Calculated properties

When MnFe2B2O6 [Pnnm, orthorhombic] is calculated with r2SCAN, the max. atomic spin moment ms is 4.530 μ_B.
When FeAl2F9 [P-3m1, trigonal] is calculated with PBE+U, the max. atomic spin moment ms is 4.470 μ_B.